* hexagonal Sr3Si5 (strontium silicide) (P-62m): PET-OMAD-S (machine-learned potential) lowest optical-branch frequency at the BZ center (negative for an imaginary mode) 106.9 cm^-1
* hexagonal Zr3Cu4Ge2 (zirconium copper germanide) (P-62m): MS-B86bl E_f -0.6 eV atom⁻¹
* monoclinic AlWN3 (aluminum tungsten nitride) (P21/m): r²SCAN polycrystalline transverse sound velocity 2.485 km/s, elastic Debye temperature θ_D 348.4 K
* orthorhombic MgCu2SiS2Se2 (Fmm2): GGA-PBEsol incompressibility 75 GPa
* tetragonal ordered Mg0.2Cd0.8Te (I-4): LDA (remark: doubtful: it includes the strain energy of another functional's geometry) E_f -0.5 eV atom⁻¹
* hexagonal Sc3CoAl3Ge2 (scandium cobalt aluminum germanide) (P-62m): MACE-MPA-0 (machine-learned potential) E_f -0.7 eV atom⁻¹
* CaMgAgAlS4 (I-4): r²SCAN density ρ 2.857 g cm⁻³, average nearest-neighbour interatomic distance 2.384 Å, lattice constant a 5.936 Å, lattice parameter c 10.81 Å, mean bond length at the Mg site for 4-fold coordination 2.437 Å, mean bond length at the Ca site for 4-fold coordination 2.699 Å
* scheelite-type YVO4: LDA relative energy vs. the I41/amd polymorph 10.97 meV per atom
* tetragonal Cs2TaSBr5 (I4mm): PET-OMat-S+D3(BJ) (machine-learned potential) elastic stiffness coefficient c44 7.60 GPa, ν_H 0.280, polycrystalline longitudinal sound velocity 2.127 km/s, polycrystalline transverse sound velocity 1.176 km/s, elastic Debye temperature θ_D 120.3 K
* trigonal intermetallic TiWNi2Zn2 (P-3m1): r²SCAN volume per atom 13 Å³ per atom
* half-Heusler ZrNiGe (F-43m): r²SCAN (remark: without LO-TO splitting) highest phonon wavenumber at q = 0 (without LO–TO splitting) 250 cm^-1
* orthorhombic NbWS4 (niobium tungsten sulfide) (Amm2): r2SCAN+D3(BJ) volume per atom 19 Å³ per atom
* cubic Tl3VS4 (thallium vanadium sulfide) (I-43m): PET-OMat-S (machine-learned potential) E_f -0.6 eV atom⁻¹
* PdSnTe2 (R-3m): GGA-PBEsol lowest optical-branch frequency at the BZ center (negative for an imaginary mode) 86.34 cm^-1, e-ph resistivity at 300 K (I ∥ ab) 15.85 μΩ-cm, phonon contribution to the c-axis resistivity at 300 K 13.51 μΩ-cm, total EPC strength λ 0.579, electronic MFP λ_e (T = 300 K) 7.040 nm
* cubic intermetallic NiPd3In8 (Pm-3m): GGA-PBEsol incompressibility 92 GPa
* orthorhombic Sc3IrGa2AlGe2 (Amm2): HSE06 calculated band gap 0.0 eV
* Pd3Pt5 (Amm2): r2SCAN-L volume per atom 16 Å³ per atom
* hexagonal intermetallic Ti3Ir2NiAl3 (P-62m), (0001) in-plane biaxial strain of +4.5%: MACE-MPA-0 (machine-learned potential) (remark: without LO-TO splitting) highest phonon wavenumber at q = 0 (without LO–TO splitting) 266 cm^-1
* tetragonal Zn2Be3Te5 (zinc beryllium telluride) (I-4m2): B3PW91 calculated smallest direct gap 3.116 eV
* tetragonal HfTaSi2 (hafnium tantalum silicide) (P4/mmm), with the lattice vectors of HfTaAl2: HSE12 (remark: doubtful) ⟨v_F⟩ 5.661 10⁵ m/s
* rhombohedral AuCrS2 (gold chromium sulfide) (R-3m), (10-10) in-plane biaxial strain of -2%: r2SCAN50 maximum local spin moment 3.010 μ_B, strain energy E_s 12.65 meV per atom, average of the two in-plane principal stresses (tension taken as positive) -5.297 GPa
* tetragonal Li2AlInSe4 (lithium aluminum indium selenide) (I-4): GGA-PBEsol E_f -1.0 eV atom⁻¹
* orthorhombic Ba3GeO (Imma): GGA-PBEsol volume per atom 30 Å³ per atom
* rhombohedral TlYTe2 (thallium yttrium telluride) (R3m), with the lattice vectors of TlBiTe2: HISS calculated band gap 1.4 eV
* Cs3AgTe (P63/m), -1% uniaxial strain along [0001]: GGA-PBEsol (remark: doubtful) average DOS within approximately ±0.2 eV of the Fermi level 0.362 states/eV per atom
* tetragonal BaTe3 (barium telluride) (P-421m): GGA-PBEsol lowest optical-branch frequency at the BZ center (negative for an imaginary mode) 23.53 cm^-1
* cubic InAlO3 (indium aluminum oxide) (Pm-3m): MS2 volume per atom 10 Å³ per atom
* HfZr2SiO8 (I-42m), at 15 GPa: GGA-PBEsol volume per atom 10 Å³ per atom
* orthorhombic intermetallic MoW3Ir2Cu2 (C222): r²SCAN E_f 0.1 eV atom⁻¹
* tetragonal Ag2MnSbS4 (I-42m): PBEsol+DMFT highest long-lived on-site d-electron moment in the paramagnetic (PM) phase 4.381 μ_B, max. instantaneous d moment 4.440 μ_B
* orthorhombic intermetallic Y2Ir2Ga (Immm): HISS elastic Debye temperature θ_D 260.6 K
* rhombohedral MgTiN2 (magnesium titanium nitride) (R-3m): LDA volume per atom 10 Å³ per atom